Computed values

KBiSeTe [R3m]
functional: r2SCAN meta-GGA
effective mass of electrons: 0.18 m_0